| Crystal | System | Method | Remark | ε(+3/+2) − E$_{VBM}$, a-InGa$_3$Zn$_2$O$_8$ [eV] |
|---|---|---|---|---|
| W-on-Ga substitutional defect near the amorphous HfO$_2$/amorphous InGa$_3$Zn$_2$O$_8$ heterointerface | in the amorphous InGa$_3$Zn$_2$O$_8$, 4.0 Å away from interface 1 | TASK | one site in one model; the glass itself may hold the carrier; includes a wider rearrangement of the stack; the same calculation in HSE06 missed its lab check | 2.41 |